Simulation summary

## one additional N atom incorporated in an amorphous W2N matrix, averaged over cells, 50% occupancy of the most stable site in equilibrium with ideal N2 gas
PBEsol on rescaled r²SCAN geometries results
remark: not checked against measurements; the glass itself settled at a site, which makes this unsure; a learned potential made the glass
log10 gas pressure (bar, 25 °C): -47.6
log10 gas pressure (bar, 100 °C): -36.2
log10 gas pressure (bar, 400 °C): -16.0

## hydroxylated tetragonal SrTiO3(001), SrO-ended, with 3.3 OH that bridge two Sr and 3.3 lattice OH per nm², etch step *Sr + *OH + HF(g) + NH3(g) → *Sr-F + H2O(g) + NH3(g) (HF turning OH into H2O, with NH3 as the proton's relay, with its F going to Sr), simulation cell with a 1.21 nm² cross-section parallel to the surface
r²SCAN+rVV10 results
remark: the surface is metastable, as it has a lower form
zero-point-energy correction to the reactant co-adsorption energy before reaction: 0.16 eV
difference in zero-point vibrational energy between the separated products and the separated reactants: 0.04 eV

## bare α-Al2O3(0001), C atom (bonded to H, C and S; C-C 1.39 Å, C-S 1.70 Å) of intact adsorbed thiophene, coverage 0.73 per nm²
HSE06 ΔSCF on r²SCAN+rVV10 geometries results
remark: its lab check passed, but had no case like this
C 1s XPS peak position on a binding-energy scale zeroed at the adsorbate-free surface's vacuum level and calibrated with one measured line: 291.09 eV

## w-Al0.67Sc0.33N with 12.5% Ti and 4.17% compensating vacancies on the cation sublattice, unstressed, disorder represented by a single Al24Sc16Ti6N48 quasirandom cell
HSE06 hybrid DFT results
static k value perpendicular to the c-axis at fixed strain: 10.46
static relative permittivity εr along c at constant strain: 20.02

## non-crystalline In–Ga–Zn oxide with [In]:[Ga]:[Zn] = 1:3:2, Zn atom (bonded to 4 O; 3.48 Å from the defect) (the lower in coupling of 2 such) at an O vacancy (charge 0; the missing O was bonded to 3 Ga; nearest metals Ga at 1.4 Å, Ga at 1.7 Å, Ga at 1.9 Å, Zn at 3.5 Å and Zn at 3.5 Å)
LAK on r²SCAN geometries results
remark: such values missed their lab check; a learned potential made the glass
C_Q (e²qQ/h) of ⁶⁷Zn: 7.6 MHz

## electron-impact cracking of LaHCl2 gas to LaHCl⁺ + Cl + 2e⁻
B2GP-PLYP-D3(BJ)//ωB97X-D3(BJ) results
remark: not checked against measurements
reaction threshold energy from thermochemistry at 0 K: 11.09 eV

## the reaction SiIOC(CH3)(CHC(CH3)(O))* → SiOC(CH3)(CHC(CH3)(O))* + I* on Ni/Si-terminated NiSi(111)
harmonic transition-state theory on optB88-vdW//rev-vdW-DF2 results
remark: the same calculation in rev-vdW-DF2 missed its lab check on barriers
200 °C forward rate constant, log10(k/s⁻¹): 7.4
300 °C forward rate constant, log10(k/s⁻¹): 8.3
400 °C forward rate constant, log10(k/s⁻¹): 9.0

## exchange reaction NbBr5(g) + Si2H6(g) → NbHBr4(g) + SiH3SiH2Br(g)
transition-state theory with Eckart tunneling on PBE0-D3(BJ)//ωB97X-D3(BJ) results
remark: not checked against measurements
log₁₀ of the rate coefficient in cm³ molecule⁻¹ s⁻¹ at 100 °C in the high-pressure limit: -22.2
log₁₀ of the rate coefficient in cm³ molecule⁻¹ s⁻¹ at 200 °C in the high-pressure limit: -20.6
log₁₀ of the rate coefficient in cm³ molecule⁻¹ s⁻¹ at 300 °C in the high-pressure limit: -19.6
log₁₀ of the rate coefficient in cm³ molecule⁻¹ s⁻¹ at 400 °C in the high-pressure limit: -18.8

## the gas-phase reaction SiF4(NH3) → SiF4 + NH3
PBE0-D3(BJ) results
Si-N internuclear distance to the outgoing ligand in the undissociated reactant: 2.069 Å
overall Wiberg-Mayer bond order between the leaving ligand and the rest of the complex: 0.38
inverse compliance constant of the breaking bond: 66 N/m
sum of Bader atomic charges over the leaving ligand in the reactant: 0.08 e
electronic dissociation energy to unrelaxed fragments: 136 kJ mol⁻¹

## Cu (111), bare, bis(ethylcyclopentadienyl)ruthenium adsorbed on a full inhibitor layer of acetylacetone (enol) (bound by Hacac → C5H7O2* + ½ H2; 2.7 per nm²), cell footprint 1.48 nm²
r²SCAN+rVV10 results
remark: not checked against measurements
molecular ΔE_ads (negative for binding): -0.71 eV

## one Pb atom on free-standing monolayer 1T-ZrS2 with two S vacancies, one in each face and as close as they can be, where it lands
r²SCAN+rVV10 results
remark: the spin state depends on the k-mesh
Hirshfeld moment on Pb: 0.01 Bohr magnetons
total magnetic moment: 4 Bohr magnetons

## CaIrIn4 [Pmma, #51], crystal structure from r²SCAN, cell edges b, c, a in order of increasing length
r²SCAN + spin-orbit coupling + Boltzmann transport with a constant relaxation time results
remark: the same calculation in r2SCAN missed its lab check on Hall coefficients for a constant mean free path
weak-field ordinary Hall coefficient at 295 K with the magnetic field along the a axis: 10.2 ×10⁻¹⁰ m³/C
initial slope dρ_H/dB of the ordinary Hall resistivity for B ∥ b at 295 K (negative if electron-like): 14.4 ×10⁻¹⁰ m³/C
ordinary Hall coefficient R0 in the low-field limit (T = 295 K, H ∥ c, negative for electrons): 8.91 ×10⁻¹⁰ m³/C
low-field ordinary Hall constant at 295 K, averaged over field directions (positive if hole-like): 11.2 ×10⁻¹⁰ m³/C

## gas-phase ion-pair formation e⁻ + AsCl2(NEt2) → AsCl2⁻ + NEt2⁺ (rearranged) + e⁻
B2GP-PLYP-D3(BJ)//ωB97X-D3(BJ) results
remark: not checked against measurements; a ground state's spin is unsure
reaction threshold energy from thermochemistry at 0 K: 5.95 eV

## RuAl(110) (clean surface), surface Ru atom (bonded to 6 Al and 4 Ru, and to O of the adsorbate; 0.1 Å above the adsorbate-free surface's top heavy atom) beside intact adsorbed CO2, coverage 1.00 × 10¹⁴ cm⁻²
r²SCAN on r²SCAN+rVV10 geometries results
initial-state Bader charge of Ru (no core hole): -1.36 e
net Bader charge of the core-ionized ruthenium atom, core-hole charge included: -1.25 e

## electron-induced heterolytic cleavage OsO3F → OsO3⁺ + F⁻ in the gas phase
B2GP-PLYP-D3(BJ)//ωB97X-D3(BJ) results
remark: not checked against measurements; spin-contaminated
reaction threshold energy from thermochemistry at 0 K: 10.49 eV

## Cu2O(100) with a bridging OH density of 5.6 nm⁻², as a model of the native oxide on Cu, reaction C5H7O2* + H2O → Hacac + OH* at a full inhibitor layer of acetylacetone (enol) (bound by Hacac + OH* → C5H7O2* + H2O; 2.8 per nm²), surface cell area 1.43 nm², p = 10 Pa
transition-state theory on rev-vdW-DF2//r²SCAN+rVV10 results
remark: r2SCAN+rVV10 missed its lab check on layers' densities and losses
Arrhenius-form activation energy for release of the gaseous product from the surface at 250 °C: 0.51 eV
lg(k_des/s⁻¹) for gaseous product desorption, T = 250 °C: 12.3

## Ge substitutional at the Mo site of freestanding single-layer 2H-MoSe2
r²SCAN+rVV10 + spin-orbit coupling results
remark: such values missed their lab check
double acceptor level (2−/−) above Ev: 1.57 eV
double acceptor level (2−/−) below Ec: -0.11 eV
(-1/-2) charge transition level relative to the vacuum level: -3.91 eV

## an O vacancy with added Cl near the interface of amorphous Al2O3 on bixbyite In2O3(001), 0.1 Å into the amorphous Al2O3 from interface 1
HSE06 hybrid DFT results
remark: one site in one model; a nearby site is lower; a lower state of another sort isn't counted; a lower structure may be missing; not checked against measurements
Eb(Cl) (isolated-atom reference, EF = EV of bixbyite In2O3, positive if bound): -0.57 eV
BE w.r.t. free Cl atom (positive = bound, midgap EF in bixbyite In2O3): 0.73 eV
binding energy relative to an isolated Cl atom with the Fermi level at the conduction band minimum of bixbyite In2O3 (positive = bound): 2.03 eV

## perovskite-type SrTiO3 with 2 N and 1 vacancy, both on the O sublattice, per 4 formula units, lowest-energy configuration found, zero stress, space group P1, pseudocubic axes with a ≤ b ≤ c
DFT-LDA results
remark: the same calculation in r2SCAN+rVV10 missed its lab check; the cell is polar, so this may be a frozen ferroelectric's response; omits the quantum motion that keeps real SrTiO3 non-polar
wavenumber of the soft transverse optical phonon polarised along a: 169 cm^-1
frequency of the soft mode polarized along b: 179 cm^-1
c-axis soft-mode frequency: 70 cm^-1
soft-mode fraction of the ionic dielectric constant along a: 0.11
relative contribution of the soft mode to the lattice dielectric constant along b: 0.18
c-axis soft-mode contribution normalized to the c-axis ionic dielectric constant: 0.12

## h-BN-like AlN with 37.5% Sc substitution on the cation sublattice, layers constrained to be planar, unstressed, disorder represented by a single Al30Sc18N48 quasirandom cell
r2SCAN meta-GGA results
a lattice parameter: 3.453 Å
c-axis lattice constant: 4.299 Å

## glassy Ga2O3, O atom (bonded to 3 Ga; 2.17 Å from the defect) at an O vacancy holding one H (charge +1; as H on metal; the missing O was bonded to 4 Ga; nearest metals Ga at 1.8 Å, Ga at 2.1 Å, Ga at 2.2 Å, Ga at 2.3 Å and Ga at 3.4 Å)
HSE06 on r²SCAN geometries results
remark: such values missed their lab check; a learned potential made the glass
NQCC C_Q for ¹⁷O: 5.23 MHz

## thiophene adsorbed on bare Si(100), with buckled dimers (p(2×2)), molecular adsorption, coverage 0.85 nm⁻²
rev-vdW-DF2//r²SCAN+rVV10 results
remark: the same calculation in r2SCAN+rVV10 missed its lab check
E_ads (negative for stable adsorption): -2.13 eV

## dissociation of adsorbed SiCl2CH2CHCH2 into adsorbed CH2CHCH2 and SiCl2 on the Si-terminated CoSi2(111) surface
harmonic transition-state theory on optB88-vdW//rev-vdW-DF2 results
remark: the same calculation in rev-vdW-DF2 missed its lab check on barriers
200 °C forward rate constant, log10(k/s⁻¹): 9.0
300 °C forward rate constant, log10(k/s⁻¹): 9.9
400 °C forward rate constant, log10(k/s⁻¹): 10.5
log10 of the site-normalized backward rate constant in s⁻¹ at unit coverages, 300 °C: 11.2

## 3C-SiC [F-43m], Ca on C's site
r²SCAN with HSE06 band edges results
double donor level (+/2+) above Ev: 1.55 eV
double donor level (+/2+) below Ec: 0.67 eV